Computed values

PBE predicts that Ni6FeMo4V2 [R-3m] has a formation energy of -0.1 eV/atom.

LDA predicts that ordered Sn0.5GeSi1.5N4 [C2] (remark: doubtful: it includes the strain energy of another functional's geometry) has a formation energy of -0.7 eV/atom.

PBE predicts that Mn14Nd5B10 [Fmmm] has a formation energy of -0.2 eV/atom.

LDA gives MoTa2HfC4 [R3m] a formation energy of -0.6 eV/atom.

PBE+U gives SrFe2Nb2O9 [Aea2] a formation energy of -2.6 eV/atom.

PBEsol predicts that NiPtGe [I-4m2] has a formation energy of -0.3 eV/atom.

MACE-MPA-0 (machine-learned potential) gives CrTi2N3 [P-3m1] a formation energy of -1.3 eV/atom.

PBE gives CrY3B7 [Cmcm] a formation energy of -0.6 eV/atom.

PBEsol gives ordered Ba1.5Sr0.5ZrNbO6 [I4mm] a formation energy of -3.1 eV/atom.

PET-OMAD-S (machine-learned potential) predicts that AlGa3In2P6 [Cm] has a formation energy of -0.3 eV/atom.

LAK gives ordered YTa0.5Nb0.5O4 [C2] (remark: doubtful: it includes the strain energy of another functional's geometry) a formation energy of -3.6 eV/atom.

TPSS predicts that B6AsSb5 [P3m1] has a formation energy of 0.4 eV/atom.